First-principles data

| formula | system | theory | remark | result |
|---|---|---|---|---|
| pristine (100) surface of TiN | H2 adsorbed on a full inhibitor layer of benzotriazole (bound by benzotriazole → C6H4N3* + ½ H2; 5.0 per nm²), cell footprint 1.78 nm² | r2SCAN+rVV10 | - | Δμ per cell on adsorption (positive for positive end outward) 0.01 e Å; adsorbate-induced work function shift -0.02 eV; zero-point energy correction to the adsorption energy 0.14 eV; harmonic ΔS of adsorption at 250 °C and 1 bar -108 J/(mol K) |
| a-SiO2 slab with 4.1 surface OH per nm² | reaction Ru(tmm)(CO)3 → Ru(tmm)(CO)2* + CO (Ru(tmm)(CO)3 = tricarbonyl(trimethylenemethane)ruthenium) at a full inhibitor layer of phenylphosphonic acid (bound by PhPO3H2 + OH* → PC6H6O3* + H2O; 3.4 per nm²), less one molecule per cell,, 10 Pa gas pressure, 1.45 nm² cell | transition-state theory on r2SCAN+rVV10 | not checked against measurements; a higher saddle may lie on the way; an upper limit; assumes that the by-product leaves freely; from a constrained structure, not a true saddle; one patch of a glass that a learned potential made; the constraint may raise the top; the final products' energy is unknown; the slab has a lower form; with estimated vibrations | log10 of the site-normalised net rate (s⁻¹) at 150 °C, parallel reactions not considered -31.0; log10 of the site-normalised net rate (s⁻¹) at 250 °C, parallel reactions not considered -25.4; log10 of the site-normalised net rate (s⁻¹) at 350 °C, parallel reactions not considered -21.6 |
| chlorinated monoclinic HfO2(-111), with 2.3 terminal Cl and 6.9 bridging Cl per nm² | reaction Ru(tmm)(CO)3 → Ru(tmm)(CO)2* + CO (Ru(tmm)(CO)3 = tricarbonyl(trimethylenemethane)ruthenium), 1.31 nm² cell | r2SCAN+rVV10 | not checked against measurements; includes the strain of a crowded layer | reaction energy before product desorption, relative to the separated reactants 0.97 eV; reaction energy including product desorption, relative to the separated reactants 1.17 eV; gaseous product desorption energy 0.20 eV |
| bare Ru(0001) | reaction [C4H9S]* + AlH3(NMe3) → H* + [C4H9S]AlH2(NMe3) (AlH3(NMe3) = trihydrido(trimethylamine)aluminium) at a full inhibitor layer of butanethiol (bound by BuSH → C4H9S* + ½ H2; 5.7 per nm²), 1.57 nm² cell | rev-vdW-DF2//r2SCAN+rVV10 | not checked against measurements; other bonds change too | reaction energy before product desorption, relative to the separated reactants 1.11 eV; reaction energy including product desorption, relative to the separated reactants 0.84 eV |
| amorphous Al2O3 with 7.2 OH per nm² | reaction O-H* + MoO2(acac)2 → O-MoO2(acac)* + Hacac (MoO2(acac)2 = bis(acetylacetonato)dioxomolybdenum) at a full inhibitor layer of (dimethylamino)trimethylsilane (bound by SiMe3(NMe2) + H* → SiC3H9* + C2H7N; 2.7 per nm²), less one molecule per cell,, 1.11 nm² cell, gas at 10 Pa | transition-state theory on HSE06-D3(BJ)//r2SCAN+rVV10 | not checked against measurements; one patch of a glass that a learned potential made; the slab has a lower form; with estimated vibrations | common logarithm of the rate coefficient for the reverse process (per second) at 250 °C 0.1; −kB d ln k_des/d(1/T) of the gaseous product at 250 °C 0.71 eV; log10(k_des/s⁻¹) of the gaseous product at 250 °C 11.1; log10 of the probability of reaction per gas-surface collision at 250 °C -2.1 |
| clean Cu(111) surface | reaction Ru(EtCp)(dmpd) → Ru(dmpd)* + EtCp* (Ru(EtCp)(dmpd) = (2,4-dimethylpentadienyl)(ethylcyclopentadienyl)ruthenium) at a full inhibitor layer of butanethiol (bound by BuSH → C4H9S* + ½ H2; 6.1 per nm²), 10 Pa gas pressure, 1.48 nm² cell | transition-state theory on r2SCAN+rVV10 | not checked against measurements; a surface atom is drawn up, over an unknown barrier; from a constrained structure, not a true saddle; its electronic state is in doubt; with estimated vibrations | base-10 logarithm of the Arrhenius A factor for reaction from the adsorbed precursor state in s⁻¹ at 250 °C 13.6; log10 of the rate constant from the adsorbed state in s⁻¹ at 250 °C -28.9 |
| clean W(110) surface | reaction MoCl5 → MoCl4* + Cl* at a full inhibitor layer of octylphosphonic acid (bound by OctPO3H2 → PC8H18O3* + ½ H2; 5.4 per nm²), cell footprint 1.48 nm² | rev-vdW-DF2//r2SCAN+rVV10 | not checked against measurements; an inhibitor lifts off the surface, over an unknown barrier; from a constrained structure, not a true saddle; includes a rearrangement of the surface; the inhibitors move aside, over an unknown barrier; the top may be a constrained point on the way into the layer | transition-state level, with the zero of energy at the separated reactants 0.54 eV; shift of the transition-state energy by the inhibitor, inhibited less uninhibited surface, each at its best site 6.68 eV |
| Mo(110) surface covered by half a monolayer of oxygen on triply coordinated sites in a (2×1) pattern | reaction Ru(EtCp)2 → C14H17Ru* + H* (by C-H scission, on the surface's metal atoms; Ru(EtCp)2 = bis(ethylcyclopentadienyl)ruthenium) at a full inhibitor layer of (dimethylamino)trimethylsilane (bound by SiMe3(NMe2) → SiC3H9* + C2H6N*; 1.1 per nm²), 10 Pa gas pressure, 1.82 nm² cell | transition-state theory on optB88-vdW//r2SCAN+rVV10 | not checked against measurements; an unconfirmed saddle; assumes that the H is carried off; the inhibitors move aside, over an unknown barrier; with estimated vibrations | log10 of the site-normalised net rate (s⁻¹) at 150 °C, parallel reactions not considered -4.6; log10 of the site-normalised net rate (s⁻¹) at 250 °C, parallel reactions not considered -3.9; log10 of the site-normalised net rate (s⁻¹) at 350 °C, parallel reactions not considered -3.4 |